DFT results

1. amorphous ternary oxide containing indium and zinc in a mole ratio of 1 to 1, O atom (bonded to 3 In and 1 Zn at 2.11 to 2.27 Å), sample 3, generated by quenching, no defect introduced: HSE06 on r²SCAN geometries (remark: such values missed their lab check; a learned potential made the glass) ¹⁷O C_Q -2.91 MHz
2. Ge(100)-(2×1):H with one H per dimer atom, etch step (*Ge)2(*GeH)GeH + HCl(g) → (*Ge)2(*GeH)GeCl + H2(g) (HCl replacing H), lateral cell size: 1.28 nm²: r²SCAN+rVV10 Ge-Cl distance at the transition state (a bond that the reaction forms) 2.87 Å, H-H distance at the transition state (a bond that the reaction forms) 0.84 Å, chlorine–hydrogen separation in the transition state for the bond that breaks 1.89 angstrom, germanium–hydrogen separation in the transition state for the bond that breaks 1.92 angstrom, transition-state imaginary frequency ν‡ (lower limit) 622 cm^-1
3. AlBr adsorbed on Al/Sc-terminated Al3Sc(111): optB88-vdW//rev-vdW-DF2 (remark: the same calculation in rev-vdW-DF2 missed its lab check) surface binding energy of the adsorbate, Eb (negative if bound) -1.99 eV, ΔEf (vs. Al(s), HBr(g), H₂(g)) -1.79 eV
4. gaseous ZnH(OtBu), name: (tert-butoxo)hydridozinc: ωB97X-D3(BJ) distance from the zinc centre to a ligand hydrogen atom 1.517 angstrom, Zn–O separation 1.777 angstrom, angle between the Zn–H and Zn–O bonds 176 deg
5. β-silicon nitride, phosphorus-hydrogen pair (P_Si–Hᵢ), charge +1, spin 1/2, about C1 symmetry, nucleus: Si with 4 N at 1.72 to 1.78 Å, 2.7 Å from the atom with the most spin, mean of 2 alike: r²SCAN on HSE06 geometries (remark: this charge is never the stable one) net unpaired spin inside the atomic Voronoi polyhedron -0.001 electrons
6. Ta(NH)Br₄* → Ta(NH)Br₃* + Br* on the N-terminated ε-TaN(101̄1) surface: r²SCAN+rVV10//rev-vdW-DF2 (remark: the same calculation in rev-vdW-DF2 missed its lab check) activation energy from the adsorbed reactant 0.04 eV
7. interstitial H in amorphous In-Zn-O with an In/Zn atomic ratio of 1/3, mean value over samples: HISS (remark: a learned potential made the glass; the activation energy is too high, to judge by measurements) long-range Em from the lowest-energy site in the +1 charge state 1.44 eV
8. an extra Zn atom in porous organosilicate glass (SiCOH) with two methyl groups to three Si, charge +2, mean over cells' lowest sites: r²SCAN (remark: the glass is a bond-switching model) net Bader charge of Zn 1.39 e, net spin moment 0 μB
9. bare Ru(0001), surface Ru atom (bonded to 9 Ru, and to F of the adsorbate; level with the adsorbate-free surface's top heavy atom; one of 9 alike) beside reacted SF6 (split into F3S (on Ru) and 3 × F (on Ru)), coverage 0.99 per nm²: RPBE ΔSCF on r²SCAN+rVV10 geometries (remark: its lab check passed, but had no case like this; other products may be lower) EB(Ru 3d5/2) (EF = 0, calibrated to one experimental line) 279.75 eV, ruthenium 3d5/2 core-electron binding energy shift (ΔCEBE) from the same level in the substrate -0.25 eV
10. nitrogen substituting for oxygen in amorphous indium gallium zinc oxide (In:Ga:Zn = 3:1:1), site mean: HISS (remark: a learned potential made the glass; not checked against measurements, and a related check on crystals missed; a single hole may be bound too weakly) donor ionization energy (1+/0) 0.95 eV, trap depth Ec − Et (0/1−) 0.73 eV, trap level Et − Ev (1+/0) 2.17 eV, acceptor ionization energy (0/1−) 2.39 eV
11. neutral H loss channel in DEA to gaseous CH₂FCH₂F leaving CH₂FCHF⁻ as a loosely bound complex, parent molecule: 1,2-difluoroethane: B2GP-PLYP-D3(BJ)//ωB97X-D3(BJ) (remark: not checked against measurements) thermochemical threshold Eth(0 K) 1.98 eV
12. single molybdenum adatom on a bare GaAs(110) surface: r²SCAN+rVV10 (remark: this method missed its lab check on barriers; the search for paths was incomplete; it may sink or react before it hops; a saddle lies slightly off the traced path; it lies within the top layers, so is no ordinary adatom; functionals disagree on its spin) lowest-barrier direction's hop activation energy 0.853 eV, hopping diffusion barrier along the second easiest direction 1.680 eV